G0W0@ωB97X-D3(BJ)//ωB97X-D3(BJ) run on gaseous OsMe, name: methylosmium (remark: not checked against measurements) finished: binding energy of occupied level 7 (counted from the highest, with levels of like energy grouped) = 11.3 eV, binding energy of occupied level 8 (counted from the highest, with levels of like energy grouped) = 11.9 eV, binding energy of occupied level 9 (counted from the highest, with levels of like energy grouped) = 14.3 eV, binding energy of occupied level 10 (counted from the highest, with levels of like energy grouped) = 14.6 eV, binding energy of occupied level 11 (counted from the highest, with levels of like energy grouped) = 22.2 eV